Task: estimate the optB88-vdW//r2SCAN+rVV10 result for the reaction MoCl5 → MoCl4* + Cl* on Cu native-oxide surrogate, Cu2O(100) with 5.6 bridging OH per square nanometer (1.43 nm² surface unit cell) (remark: r2SCAN+rVV10 missed its lab check on barriers; a lower path may exist; a spin crossing wasn't calculated).
Answer: transition-state energy (relative to the separated reactants) -1.65 eV

Task: estimate the rev-vdW-DF2//r2SCAN+rVV10 result for the reaction N-H* + MoCl5 → N-MoCl4* + HCl at a full inhibitor layer of acetylacetone (enol) (bound by Hacac + NH2* → C5H7O2* + NH3; 3.4 per nm²) on amorphous Si3N4 with 4.3 NH2 and 4.3 NH per nm² (1.16 nm² cell) (remark: not checked against measurements; from a constrained structure, not a true saddle; its edge-sharing tetrahedra may be unusually reactive; one patch of a glass that a learned potential made; the slab has a lower form).
Answer: transition-state energy (relative to the separated reactants) 4.89 eV, activation barrier (from the adsorbed state) 6.23 eV and shift of the transition-state energy by the inhibitor (inhibited less uninhibited surface, each at its best site) 5.73 eV

Q: What does r2SCAN+rVV10 give for the reaction Ru(tmm)(CO)3 → Ru(tmm)(CO)2* + CO (Ru(tmm)(CO)3 = tricarbonyl(trimethylenemethane)ruthenium) at a full inhibitor layer of HCOOH (bound by HCOOH + OH* → CHO2* + H2O; 4.1 per nm²), less one molecule per cell, on amorphous SiO2 with 4.1 OH per 100 Å² of surface (1.45 nm² surface unit cell) (remark: not checked against measurements; one patch of a glass that a learned potential made; the slab has a lower form)?
A: The transition-state energy (relative to the separated reactants) is 1.33 eV, the activation barrier (from the adsorbed state) is 1.92 eV, the shift of the transition-state energy by the inhibitor (inhibited less uninhibited surface, each at its best site) is 0.29 eV, the reaction energy (from the separated reactants to the adsorbed products) is 1.15 eV and the reaction energy (from the separated reactants to the separated products) is 1.33 eV.

Task: estimate the PBE0-D3(BJ) on r2SCAN+rVV10 geometries result for the reaction Si-O + H2O → Si-OH + H-O of one molecule with one Si-O bond in La2Si2O7 (amorphous) (one site selected for a low-lying product, d(Si–O) = 1.62 Å, attacked Si with 4 O neighbors, leaving O with 1 Si and 2 La, ∠ at O = 100° and 145° from this bond) (remark: barely checked against measurements; a learned potential made the glass; other bonds change too; probably about 0.2 eV too low, to judge by coupled cluster on molecules; the search is unsure in glasses with a metal; a higher saddle may lie on the way).
Answer: transition-state energy (relative to the free gas and the empty glass) 0.69 eV

Task: estimate the r2SCAN+rVV10 result for the reaction [C5H4N]* + Mo(CO)6 → [C5H4N]Mo(CO)5* + CO at a full inhibitor layer of pyridine (bound by pyridine → C5H4N* + ½ H2; 4.6 per nm²) on bare Mo(110) (1.54 nm² cell) (remark: not checked against measurements; a higher saddle may lie on the way; from a constrained structure, not a true saddle).
Answer: transition-state energy (relative to the separated reactants) 2.84 eV and activation barrier (from the adsorbed state) 3.28 eV

Q: What does r2SCAN+rVV10 give for the reaction Hf-O + H2O → Hf-OH + H-O of one molecule with one Hf-O bond in amorphous Hf2Si2O5N2 (at one 2.02 Å bond picked for a low transition state, with the attacked Hf bonded to 3 O and 2 N, and the leaving O to 3 Hf at angles of 122° and 133° to the bond) (remark: barely checked against measurements; a learned potential made the glass; other bonds change too; probably about 0.2 eV too low, to judge by coupled cluster on molecules; the search is unsure in glasses with a metal; the attacked bond doesn't fully break)?
A: The transition-state energy (relative to the free gas and the empty glass) is -0.99 eV and the activation barrier (from the molecule's lowest state beside the bond) is 0.84 eV.

Q: What does r2SCAN+rVV10 give for the etch step Cl(g) → Cl (on its neighbour Si), with none of the surface's bonds parted (the first reaction of Cl• near the Si-Si back bond of (*Si)2SiCl2; once the site has reacted with 1 HCl) on Si(100)-(2×1) slab fully H-capped at the dimers, one H per dimer atom (surface unit cell of 1.18 nm²) (remark: this method missed its lab check on barriers; a barrierless path may exist; another bond may react more easily; its electronic state is in doubt; semilocal DFT tends to lower or remove radicals' barriers; the etchant has already bound at the start; the saddle may be that of another motion; without the halogen atom's spin-orbit coupling)?
A: The transition-state energy (relative to the separated reactants) is -1.32 eV.

Task: estimate the r2SCAN+rVV10 result for the reaction C4H9S* + NH3 → BuSH + NH2* at a full inhibitor layer of butanethiol (bound by BuSH → C4H9S* + ½ H2; 6.1 per nm²) on bare Cu(111) (1.48 nm² cell) (remark: this method missed its lab check on layers' densities and losses; a higher saddle may lie on the way).
Answer: transition-state energy (relative to the separated reactants) 1.56 eV

Q: What does PBE0-D3(BJ) on r2SCAN+rVV10 geometries give for the reaction Si-N + NH3 → Si-NH2 + H-N of one molecule with one Si-N bond in amorphous hydrogenated silicon-rich nitride (SiN:H) with 13 atomic percent hydrogen (simulation cell Si52N56H16) (at one 1.78 Å bond picked as typical, with the attacked Si bonded to 3 N and 1 Si, and the leaving N to 3 Si at angles of 116° and 122° to the bond) (remark: barely checked against measurements; the glass is a bond-switching model; probably about 0.2 eV too low, to judge by coupled cluster on molecules; the attacked bond doesn't fully break)?
A: The transition-state energy (relative to the free gas and the empty glass) is 1.81 eV and the activation barrier (from the molecule's lowest state beside the bond) is 2.45 eV.

Q: What does rev-vdW-DF2//r2SCAN+rVV10 give for the reaction [C5HF6O2]* + Ru(EtCp)2 → EtCp* + [C5HF6O2]Ru(EtCp)* (Ru(EtCp)2 = bis(ethylcyclopentadienyl)ruthenium) at a full inhibitor layer of hexafluoroacetylacetone (enol) (bound by Hhfac → C5HO2F6* + ½ H2; 2.5 per nm²) on pristine Ru(0001) (1.57 nm² surface unit cell) (remark: not checked against measurements; from a constrained structure, not a true saddle; its electronic state is in doubt)?
A: The transition-state energy (relative to the separated reactants) is 5.89 eV and the activation barrier (from the adsorbed state) is 6.50 eV.

Q: What does rev-vdW-DF2//r2SCAN+rVV10 give for the reaction Mo(CO)6 → Mo(CO)5* + CO* at a full inhibitor layer of thiophene (bound by thiophene → C4H4S*; 2.7 per nm²) on pristine W(110) (1.48 nm² surface unit cell) (remark: not checked against measurements; the top may be a constrained point on the way into the layer)?
A: The transition-state energy (relative to the separated reactants) is 0.40 eV and the shift of the transition-state energy by the inhibitor (inhibited less uninhibited surface, each at its best site) is 5.24 eV.

Task: estimate the PBE0-D3(BJ) on r2SCAN+rVV10 geometries result for the reaction Si-N + HF → Si-F + H-N of one molecule with one Si-N bond in amorphous Si40O40N18C10H14 cell representing SiOCN with 11 at.% H (for one 1.75 Å Si–N linkage singled out for a low-lying reaction product, its attacked Si joined to 2 O and 2 N and its outgoing N bridging 3 Si at 125° and 126° to the linkage) (remark: barely checked against measurements; the glass is a bond-switching model; probably about 0.2 eV too low, to judge by coupled cluster on molecules).
Answer: transition-state energy (relative to the free gas and the empty glass) 0.56 eV and activation barrier (from the molecule's lowest state beside the bond) 0.97 eV

Q: What does r2SCAN+rVV10 give for the reaction As-As + H2O → As-OH + H-As of one molecule with one As-As bond in As2Se3 (amorphous) (at one 2.57 Å bond picked for a low transition state and for a low product, with the attacked As bonded to 2 Se and 1 As, and the leaving As to 2 Se and 1 As at angles of 97° and 98° to the bond) (remark: barely checked against measurements; a learned potential made the glass; probably about 0.2 eV too low, to judge by coupled cluster on molecules; a higher saddle may lie on the way)?
A: The transition-state energy (relative to the free gas and the empty glass) is 0.87 eV and the activation barrier (from the molecule's lowest state beside the bond) is 1.23 eV.

Task: estimate the rev-vdW-DF2//r2SCAN+rVV10 result for the reaction Ru(tmm)(CO)3 → Ru(tmm)(CO)2* + CO (Ru(tmm)(CO)3 = tricarbonyl(trimethylenemethane)ruthenium) at a full inhibitor layer of (dimethylamino)trimethylsilane (bound by SiMe3(NMe2) + H* → SiC3H9* + C2H7N; 3.4 per nm²) on amorphous InGaZnO4 with 6.9 OH per nm² (1.16 nm² cell) (remark: not checked against measurements; a structure isn't fully relaxed; from a constrained structure, not a true saddle; one patch of a glass that a learned potential made; the slab has a lower form).
Answer: transition-state energy (relative to the separated reactants) 3.58 eV, activation barrier (from the adsorbed state) 3.95 eV and shift of the transition-state energy by the inhibitor (inhibited less uninhibited surface, each at its best site) 2.65 eV

Task: estimate the r2SCAN+rVV10 result for the reaction O-H* + MoCl5 → O-MoCl4* + HCl at a full inhibitor layer of ethanol (bound by EtOH + OH* → C2H5O* + H2O; 4.1 per nm²), less one molecule per cell, on amorphous TiO2 with 4.1 OH per nm² (1.46 nm² cell) (remark: not checked against measurements; from a constrained structure, not a true saddle; one patch of a glass that a learned potential made; the products lie above the transition state).
Answer: transition-state energy (relative to the separated reactants) -0.46 eV and shift of the transition-state energy by the inhibitor (inhibited less uninhibited surface, each at its best site) 0.52 eV

Task: estimate the HSE06-D3(BJ)//r2SCAN+rVV10 result for the reaction O-H* + SiH3(NSi2H6) → O-SiH3* + disilazane (first ligand exchange) on monoclinic HfO2(-111) with hydroxyl coverages of 2.3 OH/nm² (terminal) and 2.3 OH/nm² (bridging) (surface cell area 1.31 nm²) (remark: r2SCAN+rVV10 missed its lab check on barriers; other bonds change too).
Answer: transition-state energy (relative to the separated reactants) -0.89 eV, reverse barrier (from the adsorbed products) 0.30 eV and overall barrier (largest rise from any state to a later one, desorption included) 0.64 eV